Calculated properties

When the (100) surface plane of YCoGe2 (yttrium cobalt germanide) in Cmcm, orthorhombic (slab thickness = 6.1 Å) is calculated with PBEsol, the work function Φ is 4.10 eV.
When Ti2Zn5Si (titanium zinc silicide) in Pbam, orthorhombic is calculated with r²SCAN, the K_0 is 121 GPa.
When a sheet of Mo1 Se3 Sn1 Te1 in Pm, monoclinic (1L) is calculated with HSE06 (remark: doubtful: it includes the strain energy of another functional's geometry), the ΔH_f is -0.18 eV atom⁻¹.
We ran vdW-DF3-opt1 on the intermetallic Ti2ZnAl3 (100) surface in Cmmm, orthorhombic (slab thickness = 5.8 Å) (remark: doubtful: it includes the strain energy of another functional's geometry) and found that its E_surf is 2.00 J/m².
When the (110) surface of Ra2SrPtO6 in Fm-3m (12.1 Å film) is calculated with r²SCAN, the E_surf is 0.98 J/m².
We ran HSE06 on the As1 Fr1 Na2 S4 (100) surface in I-42m, tetragonal (slab thickness = 10.8 Å) and found that its average nearest-neighbor distance is 2.503 Å, its distance between the top and bottom atomic planes of the slab is 9.697 Å and its closest atom–atom distance is 2.149 Å.
We ran PBEsol on a neutral Ti-on-Sc antisite in Sc3Ti5N8 in R-3m (32-atom cell, from the pure elements) and found that its defect formation enthalpy ΔH_f is 0.43 eV.
When a (100) film of intermetallic Ti2Pd2Ag (thickness t ≈ 15 Å (ordered-cell indices), Ni substitution at the outermost Pd sites) is calculated with HISS, the net spin moment is 0.33 μ_B/atom.